With r²SCAN, we obtain for cubic MnFeSb (space group F-43m, No. 216) a net magnetic moment μ of 0.67 μ_B/atom.

Calculations on Tl3InO6 (space group Ia-3) with r²SCAN yield a net magnetic moment μ of 0.00 μ_B/atom.

Calculations on monoclinic NaMn15Se15At (space group C2, No. 5) with HSE06 yield a net magnetic moment μ of 0.00 μ_B/atom.

Calculations on tetragonal Tl2InAlP4 (space group I-4, No. 82) with r²SCAN yield a net magnetic moment μ of 0.00 μ_B/atom.

With r²SCAN, we obtain for tetragonal NiIr3Si2 (space group P-4m2, No. 115) a net magnetic moment μ of 0.00 μ_B/atom.

With r²SCAN, we obtain for trigonal Ti2Ga2N (space group P-3m1, No. 164) a net magnetic moment μ of 0.00 μ_B/atom.

Calculations on triclinic Li15CuNi4(PO4)8 (space group P1, No. 1) with r²SCAN+U (remark: the magnetic order is undecided) yield a net magnetic moment μ of 0.13 μ_B/atom.

With r²SCAN, we obtain for orthorhombic NiAg6Au17 (space group Immm, No. 71) a net magnetic moment μ of 0.01 μ_B/atom.